{"compound": "gas-phase dissociative electron attachment e⁻ + AlCl(NEt2) → AlCl⁻ + NEt2", "method": "CCSD(T)//ωB97X-D3(BJ)", "remark": "not checked against measurements", "thermodynamic threshold energy at 0 K [eV]": 1.74}
{"compound": "gas-phase dissociative electron attachment e⁻ + EtCpH → EtCp⁻ + H", "system": "parent molecule: 1-ethylcyclopentadiene", "method": "PBE0-D3(BJ)//ωB97X-D3(BJ)", "remark": "not checked against measurements", "thermodynamic threshold energy at 0 K [eV]": 1.66}
{"compound": "gas-phase dissociative electron attachment e⁻ + SiCpF2 → SiF2⁻ + Cp", "method": "r²SCAN-D4//ωB97X-D3(BJ)", "remark": "not checked against measurements", "thermodynamic threshold energy at 0 K [eV]": 0.70}
{"compound": "gas-phase dissociative ionization e⁻ + PH2(tBu) → PH2 + tBu⁺ + 2 e⁻", "method": "ωB97M-V//ωB97X-D3(BJ)", "remark": "not checked against measurements", "thermodynamic threshold energy at 0 K [eV]": 9.40}
{"compound": "gas-phase dissociative electron attachment e⁻ + W(CO)5(CNMe) → W(CO)5⁻ + CNMe", "system": "CNMe: methyl isocyanide", "method": "ωB97M-V//ωB97X-D3(BJ)", "remark": "not checked against measurements", "thermodynamic threshold energy at 0 K [eV]": 0.04}
{"compound": "the gas-phase dissociative ionization e⁻ + SiCl3I → SiCl3 + I⁺ + 2 e⁻", "method": "r²SCAN-D4//ωB97X-D3(BJ)", "remark": "not checked against measurements", "thermodynamic threshold energy at 0 K [eV]": 13.34}
{"compound": "the gas-phase dissociative electron attachment e⁻ + iPrNH2 → CH3CH(CH2)NH2⁻ + H", "system": "parent molecule: isopropylamine", "method": "CCSD(T)//ωB97X-D3(BJ)", "remark": "not checked against measurements", "thermodynamic threshold energy at 0 K [eV]": 4.01}
{"compound": "the gas-phase dissociative ionization e⁻ + SnEtCl2 → SnEtCl + Cl⁺ + 2 e⁻", "method": "r²SCAN-D4//ωB97X-D3(BJ)", "remark": "not checked against measurements", "thermodynamic threshold energy at 0 K [eV]": 15.87}
{"compound": "the gas-phase dissociative ionization e⁻ + HfCl(NH2)2 → Hf(NH2)2⁺ + Cl + 2 e⁻", "method": "CCSD(T)//ωB97X-D3(BJ)", "remark": "not checked against measurements", "thermodynamic threshold energy at 0 K [eV]": 11.54}
{"compound": "gas-phase dissociative ionization e⁻ + SiMe2(NHMe) → SiMe2 + NHMe⁺ (rearranged) + 2 e⁻", "method": "ωB97M-V//ωB97X-D3(BJ)", "remark": "not checked against measurements", "thermodynamic threshold energy at 0 K [eV]": 8.97}
{"compound": "gas-phase electron-impact dissociative ionization e + Si(NCO)₃ → Si(NCO)₂⁺ + NCO + 2e", "method": "ωB97M-V//ωB97X-D3(BJ)", "remark": "not checked against measurements", "thermodynamic threshold energy at 0 K [eV]": 12.23}
{"compound": "gas-phase reaction e + C₂H₃Cl → C₂H₃ + Cl⁺ + 2e", "system": "parent molecule: chloroethylene", "method": "r²SCAN-D4//ωB97X-D3(BJ)", "thermodynamic threshold energy at 0 K [eV]": 16.94}